According to SevenNet-0 (machine-learned potential), Y2InP (R-3m) has a shear modulus (Hill average) of 25.84 GPa, a Young's modulus (Hill average) of 68.48 GPa, an elastic constant C11 of 87.03 GPa, an elastic constant C12 of 43.43 GPa, an elastic constant C13 of 56.36 GPa and an elastic constant C33 of 111.7 GPa.